First-principles data

When LiBiTeO6 (Imma) is calculated with r2SCAN+D3(BJ)-ATM, the formation enthalpy is -1.11 eV per atom.
When InBa2PO6 (P4/mmm) is calculated with r²SCAN, the formation enthalpy is -2.30 eV per atom.